Computed values

When the (110) ordered Ba0.5Sr1.5Zn surface in C2/m, monoclinic (8.6 Å thick) is calculated with r²SCAN, the avg. NN distance r_NN is 3.007 Å, the film thickness t from the outermost nuclear positions is 7.469 Å and the min. internuclear distance is 2.480 Å.

We ran HSEsol on the (110) SnGe2Se2Te surface in Cmc21, orthorhombic (17.1 Å thick) and found that its calculated min. direct gap is 1.198 eV.